At the r2SCAN-D4//ωB97X-D3(BJ) level, the product adduct in the gas-phase ligand-exchange reaction of WO2Cl2 with SiH(CH3)3 to give WH(O)2Cl and SiCl(CH3)3 (singlet) (remark: not checked against measurements) shows an enthalpy at 298 K relative to the separated reactants of -4.8 kJ/mol. At the PBE0-D3(BJ)//ωB97X-D3(BJ) level, the reactant complex of the gas-phase oxidative addition Ru(tmm)(CO)2 + PH3 → RuH(PH2)(tmm)(CO)2 (singlet; tmm: trimethylenemethane) (remark: not checked against measurements) shows an enthalpy at 298 K relative to the separated reactants of -173.4 kJ/mol. According to PW6B95-D3(BJ)//ωB97X-D3(BJ), the reactant complex of the gas-phase ligand exchange Ru(acac)2(CO)2 + BH3 → RuH(acac)(CO)2 + BH2OC(CH3)(CHC(CH3)(O)) (singlet; acac: acetylacetonate) (remark: not checked against measurements) has an enthalpy at 298 K relative to the separated reactants of -74.9 kJ/mol. According to r2SCAN-D4//ωB97X-D3(BJ), an intermediate of the gas-phase ligand exchange AlF3 + Al(N(CH3)2)3 → Al(N(CH3)2)F2 + Al(N(CH3)2)2F (singlet, with both the old and the new bonds) (remark: not checked against measurements) has an enthalpy at 298 K relative to the separated reactants of -241.2 kJ/mol. According to ωB97M-V//ωB97X-D3(BJ), the reactant complex of the gas-phase insertion SnCl2 + SiCl2 → Sn(SiCl3)Cl (singlet) (remark: not checked against measurements) has an enthalpy at 298 K relative to the separated reactants of -70.5 kJ/mol. At the PW6B95-D3(BJ)//ωB97X-D3(BJ) level, the pre-reactive complex of the abstraction HfF4 + SiCl3 → HfF3 + SiCl3F in the gas phase (doublet) (remark: not checked against measurements; strong spin-orbit coupling is left out) shows an enthalpy at 298 K relative to the separated reactants of -22.3 kJ/mol. According to PW6B95-D3(BJ)//ωB97X-D3(BJ), the reactant complex of the gas-phase protolysis Mo((CH3)3CN)2Cl2 + HCOOH → Mo((CH3)3CN)2(HCOO)Cl + HCl (singlet) (remark: not checked against measurements) has an enthalpy at 298 K relative to the separated reactants of -38.9 kJ/mol. According to PBE0-D3(BJ)//ωB97X-D3(BJ), the product adduct in the gas-phase ligand-exchange reaction of Hf(C2H5)Cl3 with Zn(C2H5)2 to give Hf(C2H5)2Cl2 and Zn(C2H5)Cl (singlet) (remark: not checked against measurements) has an enthalpy at 298 K relative to the separated reactants of -37.3 kJ/mol. According to PBE0-D3(BJ)//ωB97X-D3(BJ), the reactant complex of the gas-phase protolysis HfCl2F2 + HF → HfClF3 + HCl (singlet) (remark: not checked against measurements) has an enthalpy at 298 K relative to the separated reactants of -31.1 kJ/mol. At the PW6B95-D3(BJ)//ωB97X-D3(BJ) level, an intermediate of the gas-phase ligand exchange Rh(MeCp)(chd) + Al(CH3)3 → Rh(CH3)(chd) + Al(MeCp)(CH3)2 (singlet, with both the old and the new bonds; chd: 1,3-cyclohexadiene) (remark: not checked against measurements) shows an enthalpy at 298 K relative to the separated reactants of 23.2 kJ/mol. According to PW6B95-D3(BJ)//ωB97X-D3(BJ), an intermediate of the gas-phase addition Ta((CH3)3CN)(N(CH3)2)3 + BCl3 → Ta(BCl2NC(CH3)3)(N(CH3)2)3Cl (singlet, with both the old and the new bonds) (remark: not checked against measurements) has an enthalpy at 298 K relative to the separated reactants of -151.4 kJ/mol. At the ωB97M-V//ωB97X-D3(BJ) level, the reactant complex of the gas-phase ligand exchange Hf(N(CH3)2)4 + Al(CH3)2Cl → Hf(N(CH3)2)3Cl + Al(N(CH3)2)(CH3)2 (singlet) (remark: not checked against measurements) shows an enthalpy at 298 K relative to the separated reactants of -133.3 kJ/mol. According to PBE0-D3(BJ)//ωB97X-D3(BJ), the reactant complex of the protolysis reaction RuOF4 + (CH3)2NNH2 → RuO(CH3N(CH3)NH)F3 + HF in the gas phase (singlet) (remark: not checked against measurements) has an enthalpy at 298 K relative to the separated reactants of -118.9 kJ/mol. At the PW6B95-D3(BJ)//ωB97X-D3(BJ) level, the reactant complex of the gas-phase addition Nb((CH3)3CN)(N(CH3)2)3 + SiH2Cl2 → Nb(SiH2ClNC(CH3)3)(N(CH3)2)3Cl (singlet) (remark: not checked against measurements) shows an enthalpy at 298 K relative to the separated reactants of -52.0 kJ/mol. At the r2SCAN-D4//ωB97X-D3(BJ) level, the product complex of the gas-phase silylation Ru(CH2CHCH2)2(cod) + Si2H6 → Ru(CH2CHCH2)(SiH3)(cod) + SiH3CH2CHCH2 (singlet; cod: 1,5-cyclooctadiene) (remark: not checked against measurements) shows an enthalpy at 298 K relative to the separated reactants of -21.0 kJ/mol. At the PBE0-D3(BJ)//ωB97X-D3(BJ) level, the product adduct in the gas-phase ligand-exchange reaction of HfI4 with Ga(CH3)3 to give Hf(CH3)I3 and Ga(CH3)2I (singlet) (remark: not checked against measurements) shows an enthalpy at 298 K relative to the separated reactants of -53.1 kJ/mol. According to PBE0-D3(BJ)//ωB97X-D3(BJ), the product adduct in the gas-phase ligand-exchange reaction of WH3F3 with BH3 to give WH4F2 and BH2F (singlet) (remark: not checked against measurements) has an enthalpy at 298 K relative to the separated reactants of -119.7 kJ/mol. At the PBE0-D3(BJ)//ωB97X-D3(BJ) level, the reactant complex of the gas-phase oxidative addition Rh(EtCp)(CO) + SiH2Cl2 → RhH(SiHCl2)(EtCp)(CO) (singlet) (remark: not checked against measurements) shows an enthalpy at 298 K relative to the separated reactants of -89.0 kJ/mol. According to PBE0-D3(BJ)//ωB97X-D3(BJ), an intermediate of the gas-phase ligand exchange Ni(CH2CHCH2)Cp + Al(C2H5)3 → Ni(C2H5)Cp + Al(CH2CHCH2)(C2H5)2 (singlet, with both the old and the new bonds) (remark: not checked against measurements) has an enthalpy at 298 K relative to the separated reactants of -15.3 kJ/mol. At the PW6B95-D3(BJ)//ωB97X-D3(BJ) level, the reactant complex of the gas-phase ligand exchange Sn(N(CH3)2)4 + AlCl3 → Sn(N(CH3)2)3Cl + Al(N(CH3)2)Cl2 (singlet) (remark: not checked against measurements) shows an enthalpy at 298 K relative to the separated reactants of -191.5 kJ/mol. At the PW6B95-D3(BJ)//ωB97X-D3(BJ) level, the pre-reaction complex of the gas-phase insertion RhCl3 + SiHCl → Rh(SiHCl2)Cl2 (singlet) (remark: not checked against measurements; a ground state's spin is unsure) shows an enthalpy at 298 K relative to the separated reactants of -116.2 kJ/mol. At the r2SCAN-D4//ωB97X-D3(BJ) level, an intermediate in the gas-phase formation of RhH3(PF3)3 from RhH(PF3)3 and H2 via oxidative addition (singlet, with both the old and the new bonds) (remark: not checked against measurements) shows an enthalpy at 298 K relative to the separated reactants of -41.1 kJ/mol. According to r2SCAN-D4//ωB97X-D3(BJ), the product complex of the gas-phase ligand exchange Nb(CH3)Cl4 + Al(CH3)3 → Nb(CH3)2Cl3 + Al(CH3)2Cl (singlet) (remark: not checked against measurements) has an enthalpy at 298 K relative to the separated reactants of -98.7 kJ/mol. At the r2SCAN-D4//ωB97X-D3(BJ) level, an intermediate of the gas-phase ligand exchange RuHCl(CO)3 + BH3 → RuH2(CO)3 + BH2Cl (singlet, with both the old and the new bonds) (remark: not checked against measurements) shows an enthalpy at 298 K relative to the separated reactants of -154.3 kJ/mol.